According to r2SCAN meta-GGA, a freestanding NW (wire axis ∥ [2-1-10], D = 1.2 nm) of Pd2Al3 (No. 164) (30 atoms per unit cell, composition Al18Pd12, T = 300 K, transport along the wire axis) (remark: not checked against measurements) has a ballistic conductance G_b with E_F shifted by -0.2 eV of 6.48 G₀, a ballistic conductance G_b with E_F shifted by -0.1 eV of 6.57 G₀, a ballistic conductance G_b with E_F shifted by +0.1 eV of 7.38 G₀ and a ballistic conductance G_b with E_F shifted by +0.2 eV of 7.55 G₀.
According to RPBE on rescaled r2SCAN geometries, a freestanding NW (wire axis ∥ [100], D = 0.83 nm) of purple gold (AuAl2) (No. 225) (18 atoms per unit cell, composition Al12Au6, T = 300 K, transport along the wire axis) (remark: not checked against measurements) has a ballistic conductance G_b of 3.58 G₀, a ballistic conductance per unit cross-sectional area of 0.498 ×10¹⁵ S/m², a specific ballistic conductance (G/A) divided by its bulk value of 0.685 and a bulk-normalized conductivity (CRTA, same τ as bulk) of 0.346.
At the RPBE on rescaled r2SCAN geometries level, a free-standing 0.43 nm diameter [001] nanowire of TiSi2 (Fddd) (with a the shortest axis and c the longest, 9 atoms per repeat, as Ti3Si6, 300 K, current along the wire) (remark: not checked against measurements; partly reconstructed from the ideal cut) shows a ballistic conductance G_b with E_F shifted by -0.2 eV of 0.501 G₀, a ballistic conductance G_b with E_F shifted by -0.1 eV of 0.489 G₀, a ballistic conductance G_b with E_F shifted by +0.1 eV of 0.454 G₀ and a ballistic conductance G_b with E_F shifted by +0.2 eV of 0.216 G₀.
At the r2SCAN meta-GGA level, a freestanding NW (wire axis ∥ [010], D = 0.6 nm) of Cu3Al (No. 59) (transport along the wire at 300 K, repeat unit Al3Cu9 (12 atoms), axes chosen so that a is shorter than b) (remark: not checked against measurements; partly reconstructed from the ideal cut) shows a ballistic conductance G_b of 4.61 G₀, a ballistic conductance per unit cross-sectional area of 1.27 ×10¹⁵ S/m², a specific ballistic conductance (G/A) divided by its bulk value of 1.35 and a bulk-normalized conductivity (CRTA, same τ as bulk) of 0.969.
According to r2SCAN on rescaled PBEsol geometries, a freestanding NW (wire axis ∥ [100], D = 2.11 nm) of cobalt monoaluminide (CoAl) (No. 221) (88 atoms per unit cell, composition Al44Co44, T = 300 K, transport along the wire axis) (remark: not checked against measurements; another spin state competes) has a ballistic conductance G_b with E_F shifted by -0.2 eV of 22.9 G₀, a ballistic conductance G_b with E_F shifted by -0.1 eV of 22.3 G₀, a ballistic conductance G_b with E_F shifted by +0.1 eV of 23.2 G₀ and a ballistic conductance G_b with E_F shifted by +0.2 eV of 23.7 G₀.
According to RPBE on rescaled r2SCAN geometries, a freestanding NW (wire axis ∥ [010], D = 0.93 nm) of Ru2Si (No. 62) (21 atoms per unit cell, composition Ru14Si7, T = 300 K, transport along the wire axis) (remark: not checked against measurements; functionals differ widely on its moments) has a ballistic conductance G_b with E_F shifted by -0.2 eV of 5.70 G₀, a ballistic conductance G_b with E_F shifted by -0.1 eV of 5.12 G₀, a ballistic conductance G_b with E_F shifted by +0.1 eV of 3.58 G₀ and a ballistic conductance G_b with E_F shifted by +0.2 eV of 3.78 G₀.
At the PBEsol on rescaled r2SCAN geometries level, a freestanding NW (wire axis ∥ [0001], D = 0.45 nm) of Al3Ir (No. 194) (8 atoms per unit cell, composition Al6Ir2, T = 300 K, transport along the wire axis) (remark: not checked against measurements; partly reconstructed from the ideal cut; run without spin, though it may be magnetic) shows a ballistic conductance G_b of 2.55 G₀, a ballistic conductance per unit cross-sectional area of 1.25 ×10¹⁵ S/m², a specific ballistic conductance (G/A) divided by its bulk value of 3.19 and a bulk-normalized conductivity (CRTA, same τ as bulk) of 3.98.
At the PBEsol + non-self-consistent spin-orbit coupling on rescaled r2SCAN geometries level, a freestanding NW (wire axis ∥ [2-1-10], D = 0.96 nm) of dipalladium silicide (Pd2Si) (No. 189) (33 atoms per unit cell, composition Pd22Si11, T = 300 K, transport along the wire axis) (remark: not checked against measurements; partly reconstructed from the ideal cut) shows a ballistic conductance G_b of 2.80 G₀, a ballistic conductance per unit cross-sectional area of 0.304 ×10¹⁵ S/m², a specific ballistic conductance (G/A) divided by its bulk value of 0.871 and a bulk-normalized conductivity (CRTA, same τ as bulk) of 0.274.